Calculated properties

formula, system, functional, remark, result
bare m-WO3(001) surface, "ordered monolayer of the phosphonic acid C4H11O3P (R-PO(OH)2 → RPO3H* + H*, R = butyl, H* on a surface anion)", r2SCAN+rVV10 on rev-vdW-DF2 geometries, "not checked against measurements; a small difference, which magnifies errors; at one density or more, protons moved, so the layer isn't quite the equation's product", differential reaction energy per molecule from 1.84 to 3.69 molecules/nm² (negative = favorable) -2.1 eV
bare m-HfO2(001) surface, "ordered monolayer of the phosphonic acid C11H25O3P (R-PO(OH)2 → RPO3H* + H*, R = undecyl, H* on a surface anion)", BEEF-vdW on rev-vdW-DF2 geometries, "not checked against measurements; a small difference, which magnifies errors; at one density or more, includes a rearrangement of the surface; at one density or more, protons moved, so the layer isn't quite the equation's product", differential reaction energy per molecule from 2.53 to 3.79 molecules/nm² (negative = favorable) -2.7 eV
hydroxylated m-ZrO2(-111) with 4.5 × 10¹⁴ bridging OH/cm², "inhibitor layer of butanal (bound by butanal + H* → C4H9O*), in-plane cell area 1.33 nm²", rev-vdW-DF2//r2SCAN+rVV10, r2SCAN+rVV10 missed its lab check on layers' densities and losses, reaction energy per newly adsorbed molecule as the surface density rises from 0 to 0.8 molecules/nm² -1.33 eV; reaction energy per newly adsorbed molecule as the surface density rises from 0.8 to 1.5 molecules/nm² -1.27 eV; reaction energy per newly adsorbed molecule as the surface density rises from 1.5 to 2.3 molecules/nm² -1.32 eV; reaction energy per newly adsorbed molecule as the surface density rises from 2.3 to 3 molecules/nm² -1.18 eV; reaction energy per newly adsorbed molecule as the surface density rises from 3 to 3.8 molecules/nm² -0.49 eV
bare W(110) surface, "ordered monolayer of the carboxylic acid C7H6O2 (R-COOH → RCOO* + ½ H2, R = phenyl)", rev-vdW-DF2, "not checked against measurements; a small difference, which magnifies errors; at one density or more, a carboxylate has bent over, and binds through its carbon too", differential reaction energy per molecule from 3.54 to 4.04 molecules/nm² (negative = favorable) -1.9 eV
bare TiN(100) surface, "inhibitor layer of imidazole (bound by imidazole → C3H3N2* + ½ H2), in-plane cell area 1.78 nm²", RPBE//r2SCAN+rVV10, r2SCAN+rVV10 missed its lab check on layers' densities and losses, reaction energy per newly adsorbed molecule as the surface density rises from 3.9 to 4.5 molecules/nm² 0.57 eV
bare Cu2O(111) surface, "ordered monolayer of the phosphonic acid C6H2F5O3P (R-PO(OH)2 → RPO3H* + H*, R = pentafluorophenyl, H* on a surface anion)", rev-vdW-DF2, "not checked against measurements; a non-stoichiometric surface may be more stable; a small difference, which magnifies errors; at one density or more, includes a rearrangement of the surface; at one density or more, a proton has passed between the heads, so the equation gives their average form", differential reaction energy per molecule from 2.15 to 3.23 molecules/nm² (negative = favorable) -2.8 eV
bare α-Al2O3(0001), "ordered monolayer of the sulfonic acid C10H5F17O3S (R-SO3H → RSO3* + H*, R = 1H,1H,2H,2H-perfluorodecyl, H* on a surface anion)", BEEF-vdW on rev-vdW-DF2 geometries, "not checked against measurements; a small difference, which magnifies errors; at one density or more, a surface atom has sunk, which raises the work function, and another form may be as low", differential reaction energy per molecule from 2.04 to 2.56 molecules/nm² (negative = favorable) -2.8 eV
bare Cu(111), "inhibitor layer of FC6H4NH2 (bound by FC6H4NH2 → C6H5NF* + ½ H2), 1.48 nm² cell", optB88-vdW//r2SCAN+rVV10, r2SCAN+rVV10 missed its lab check on layers' densities and losses, reaction energy per newly adsorbed molecule as the surface density rises from 4 to 4.7 molecules/nm² 0.02 eV
"hydroxylated rutile SnO2(110), with 4.7 terminal OH and 4.7 bridging OH per nm²", "inhibitor layer of butanethiol (bound by BuSH + OH* → C4H9S* + H2O), 1.29 nm² cell", r2SCAN+rVV10, this method missed its lab check on layers' densities and losses; this layer may not form, reaction energy per newly adsorbed molecule as the surface density rises from 0 to 0.8 molecules/nm² -0.26 eV; reaction energy per newly adsorbed molecule as the surface density rises from 0.8 to 1.6 molecules/nm² -0.32 eV; reaction energy per newly adsorbed molecule as the surface density rises from 1.6 to 2.3 molecules/nm² -0.14 eV; reaction energy per newly adsorbed molecule as the surface density rises from 2.3 to 3.1 molecules/nm² -0.11 eV; reaction energy per newly adsorbed molecule as the surface density rises from 3.1 to 3.9 molecules/nm² 0.57 eV
bare Mo(110), "ordered monolayer of the phosphonic acid C6H6F9O3P (R-PO(OH)2 → RPO3H* + ½ H2, R = 1H,1H,2H,2H-perfluorohexyl)", BEEF-vdW on rev-vdW-DF2 geometries, "not checked against measurements; a small difference, which magnifies errors", differential reaction energy per molecule from 2.38 to 2.86 molecules/nm² (negative = favorable) -2.8 eV; differential reaction energy per molecule from 2.86 to 3.58 molecules/nm² (negative = favorable) -2.9 eV
bare Ru(0001) surface, "ordered monolayer of the phosphonic acid C12H11O3P (R-PO(OH)2 → RPO3H* + ½ H2, R = biphenyl-4-yl)", rev-vdW-DF2, "not checked against measurements; a small difference, which magnifies errors", differential reaction energy per molecule from 3.17 to 3.97 molecules/nm² (negative = favorable) -3.2 eV; differential reaction energy per molecule from 3.97 to 4.54 molecules/nm² (negative = favorable) -2.4 eV
(111) face of Si with one Si–H bond per top-layer atom, "ordered monolayer of the alkene C14H28 (Si-H* + R-CH=CH2 → Si-CH2CH2R*, R = dodecyl)", rev-vdW-DF2, "not checked against measurements; a small difference, which magnifies errors", differential reaction energy per molecule from 3.13 to 3.91 molecules/nm² (negative = favorable) -2.6 eV; differential reaction energy per molecule from 3.91 to 5.21 molecules/nm² (negative = favorable) 0.3 eV
amorphous SiO2 with 4.1 OH per nm², "inhibitor layer of 1,2,4-triazole (bound by triazole + OH* → C2H2N3* + H2O), 1.45 nm² cell", HSE06-D3(BJ)//r2SCAN+rVV10, r2SCAN+rVV10 missed its lab check on layers' densities and losses; one patch of a glass that a learned potential made; the slab has a lower form; this layer may not form, reaction energy per newly adsorbed molecule as the surface density rises from 0 to 0.7 molecules/nm² 0.02 eV; reaction energy per newly adsorbed molecule as the surface density rises from 0.7 to 1.4 molecules/nm² 0.60 eV; reaction energy per newly adsorbed molecule as the surface density rises from 1.4 to 2.1 molecules/nm² 0.26 eV; reaction energy per newly adsorbed molecule as the surface density rises from 2.1 to 2.8 molecules/nm² 0.63 eV
bare GaN(10-10), "ordered monolayer of the thiol C18H38S (R-SH → RS* + H*, R = octadecyl, H* on a surface anion)", rev-vdW-DF2, "not checked against measurements; a small difference, which magnifies errors", differential reaction energy per molecule from 2.43 to 3.04 molecules/nm² (negative = favorable) -4.6 eV; differential reaction energy per molecule from 3.04 to 4.06 molecules/nm² (negative = favorable) -4.2 eV
bare Ni(111) surface, "ordered monolayer of the thiol C4H10S (R-SH → RS* + ½ H2, R = butyl)", rev-vdW-DF2, "not checked against measurements; a small difference, which magnifies errors", differential reaction energy per molecule from 3.85 to 4.81 molecules/nm² (negative = favorable) -2.0 eV; differential reaction energy per molecule from 4.81 to 5.50 molecules/nm² (negative = favorable) -1.7 eV
bare Ta(110) surface, "ordered monolayer of the phosphonic acid C12H27O3P (R-PO(OH)2 → RPO3* + H2, R = dodecyl)", optB88-vdW on rev-vdW-DF2 geometries, "not checked against measurements; a small difference, which magnifies errors", differential reaction energy per molecule from 3.72 to 4.35 molecules/nm² (negative = favorable) -4.3 eV; differential reaction energy per molecule from 4.35 to 5.21 molecules/nm² (negative = favorable) -3.6 eV